DFT results

compound & space group & method & result \\
\hline
VMoC$_{2}$ (vanadium molybdenum carbide) & #194 & r2SCAN & G 191 GPa; elastic modulus 481 GPa \\
Ge(SeO4)2 & P-3 & r²SCAN+rVV10 & electron effective mass 0.53 m₀ \\